Calculated properties

Y3Ag2Al (P4/mmm) | SOGGA (remark: doubtful: it includes the strain energy of another functional's geometry) | E_form: -0.4 eV/atom
Zr2Cu2P3 (P-1, no. 2), neutral Cu-site vacancy (V_Cu) (6-fold site), 28-atom cell, chemical potentials of the pure elements | MACE-MPA-0 (machine-learned potential) | formation energy: 0.4 eV
KHgTlTe(110) surface (F-43m, no. 216), 11.3 Å thick film | vdW-DF-cx (remark: doubtful: the cells may differ in a second way, such as a distortion that only some of them made, so their differences needn't come from the stated change) | valence band maximum below the vacuum level: 3.4 eV
MgPt2Ga(11-20) surface (P6_3/mmc, no. 194), 10.6 Å thick film | mBEEF (remark: doubtful: it includes the strain energy of another functional's geometry) | surface energy σ: 1.3 J m⁻²
beta-MoGe2, Mo-site Pb (Pb_Mo), site fraction 1/9 | DFT (r2SCAN) | a: 3.383 Å | c-axis lattice parameter: 8.340 Å | mean dopant–neighbour distance over the 10 closest atoms: 2.891 Å | volumetric strain based on volume per atom: 5.770 %
Ca2Ir3RhP4 (C222), As substituting for P (site 1 of 3), 1 in 12 | DFT (r2SCAN) | ΔE_sub: 0.9 eV
Mg2SnZnO4 (Pm, no. 6), Sn-site Al (Al_Sn), site fraction 1/4 | MACE-MPA-0 (machine-learned potential) | ΔE_sub: -4.3 eV
WPt5 (Cmmm, no. 65) | PET-OMat-S (machine-learned potential) | E_form: -0.2 eV/atom
WMo, (100) slab, thickness ≈ 8 Å, Ta substituted for the outermost Mo | TASK | DOS near EF (about ±0.2 eV): 0.670 states/eV per atom
In5AlAs2Sb4 (Pm), Pb substituting for In (site 1 of 5), 1 in 10 | SCAN+rVV10 (remark: doubtful: it includes the strain energy of another functional's geometry) | ΔE_sub: 1.0 eV
Mg3PtPd (Cmcm) | PET-MAD-S 1.6 (machine-learned potential) | E_form: -0.7 eV/atom
Ta2WMn(110) surface (P4/mmm, no. 123), 4.4 Å thick film | PBEsol+SOC | theoretical band gap Eg: 0.0 eV